DFT results

Calculations on ZrO₂ (polar orthorhombic Pca2₁) doped with Gd on 6.25% of the cation sublattice and charge-balanced by vacancies on 1.56% of O sites (stress-free, one quasi-random Zr30Gd2O63 cell, single domain, axis 1 the long one and 3 along the polarization as counted from fluorite) with DFT (LDA) (remark: not checked against measurements) yield an elastic stiffness C44 of 72 GPa, an elastic stiffness C55 of 77 GPa and an elastic stiffness C66 of 112 GPa.
With DFT-PBEsol, we obtain for ZrO₂ (polar orthorhombic, Pca2_1) co-doped with Gd on 6.25% and Si on 3.12% of cation sites, with charge-compensating vacancies on 1.56% of the O sublattice (stress-free, one quasi-random Zr29Gd2SiO63 cell, single domain, axis 1 the long one and 3 along the polarization as counted from fluorite) (remark: not checked against measurements) an elastic stiffness C44 of 63 GPa, an elastic stiffness C55 of 59 GPa and an elastic stiffness C66 of 96 GPa.